DFT results

Task: estimate the r2SCAN+rVV10 result for the (100) surface of rutile (P42/mnm) GeO2 (with water at a chemical potential of -1.0 eV from a free molecule's energy at 0 K, lowest termination found) (remark: not checked against measurements).
Answer: water coverage 5.9 H2O per nm²